Simulation summary

Within r²SCAN, Ce(PO4)Cl in C2/m is found to have a calculated band gap Eg of 1.2 eV.

Tl3Y2BiSe6 in C2/m was studied in HSE, where its calculated band gap Eg equals 1.1 eV.

Within r²SCAN, Y4MgAuZn2 in R-3m is found to have a calculated band gap Eg of 0.0 eV.

Within HSE, C9H11CdClN6O in P-1 is found to have a calculated band gap Eg of 4.5 eV.

Within HSE, InNb(PO4)2 in C2/m is found to have a calculated band gap Eg of 2.7 eV.

Within HSE, U2O2Te in I4/mmm is found to have a calculated band gap Eg of 0.6 eV.

Ti2Fe3Ge in R-3m was studied in HSE, where its calculated band gap Eg equals 0.0 eV.

ZnGa2TeO6 in C2/c was studied in HSE, where its calculated band gap Eg equals 4.2 eV.

Ca2AuSb in Fm-3m was studied in HSE, where its calculated band gap Eg equals 0.4 eV.

Within HSE, KLiMgS2 in C2/m is found to have a calculated band gap Eg of 4.0 eV.

Within HSE, Na5PuS5 in C2/m is found to have a calculated band gap Eg of 1.3 eV.

Ba4LaMn3O12 in R-3m was studied in HSE, where its calculated band gap Eg equals 0.0 eV.

PbYIO6 in P-31c was studied in HSE, where its calculated band gap Eg equals 3.3 eV.

Within HSE, 2H-AgGaO2 in P6_3/mmc is found to have a calculated band gap Eg of 2.1 eV. Experimentally, AgGaO2 (β, cristobalite type) has a band gap of 2.18 eV.

Within HSE, Ti2Pd2GaSb in I-42d is found to have a calculated band gap Eg of 0.8 eV.

CsKSiSeS2 in C2/m was studied in HSE, where its calculated band gap Eg equals 3.5 eV.